TaRhNiCu(1 0 0) surface [No. 119], film 3.8 angstroms in thickness / HSE12s / electron work function 4.93 eV
Ag2TeI4 [No. 87] / DFT-HSE06 / calculated largest gap near EF 2.526 eV / calculated electronic gap between occupied and empty levels 2.526 eV
ordered Na0.5Li0.5BaH3 [No. 123], Ca_Na, 1 of 4 replaced / r2SCAN+D3(BJ) (remark: doubtful: it includes the strain energy of another functional's geometry) / ΔE_sub 0.43 eV
Ga2Al2As3Sb [Cm], Te substituting for Sb (site 2 of 2), 1 in 6 / DFT-HSE06 / calculated electronic gap between occupied and empty levels 0.000 eV
BaIn2Te4(1 0 0) surface [No. 97], film 8.5 angstroms in thickness / r2SCAN+D3(BJ)-ATM / ionisation energy 5.76 eV
D022 tantalum trialuminide, Zr_Ta, 11.1% Zr substitution / DFT-HSE06 / electronic density of states near the Fermi level (within about 0.4 eV) 0.152 states/eV per atom
LaRhNiP2 [P4/nmm], (100) surface, 12.2 Å film / DFT-r2SCAN / calculated electronic band gap 0.00 eV
Sr3Al2Hf3O12 [R3], neutral Al vacancy (site 2 of 2), 40-atom cell / DFT-r2SCAN / total magnetic moment per cell 3 μ_B / maximum site-projected spin moment 0.610 μ_B
Pb2SnS2Te [No. 164], neutral Te_S, 24-atom supercell, elemental reference states / LAK / defect formation enthalpy ΔHf 0.23 eV
NiAu3(1 1 0) surface [No. 123], film 6.1 angstroms in thickness / DFT-r2SCAN / E_surf 1.32 J/m^2
Ba4N2HBr [No. 166], neutral v_Ba (6-fold site), 32-atom supercell / SCAN+rVV10 / total magnetic moment per cell 1.999 μ_B / maximum site-projected spin moment 0.456 μ_B
Sc4C3 [No. 220] / optPBE-vdW / calculated largest gap near EF 0.367 eV / calculated electronic gap between occupied and empty levels 0.367 eV
Ag2In2GeO6 [No. 12] / SevenNet-0 (machine-learned potential) / V/N 15.5 Å³/atom
YBiSe(1 0 0) surface [No. 129], film 10.6 angstroms in thickness / DFT-PBEsol (remark: doubtful) / electronic density of states near the Fermi level (within about 0.2 eV) 0.357 states/eV per atom
HfRhNiSn [F-43m] / HISS / electronic density of states near the Fermi level (within about 0.4 eV) 0.433 states/eV per atom
Sb2S2Se [No. 12], Cl_S (3-fold site), 1 of 12 replaced / HSE06+D3(BJ) (remark: doubtful: it includes the strain energy of another functional's geometry) / ΔE_sub 0.57 eV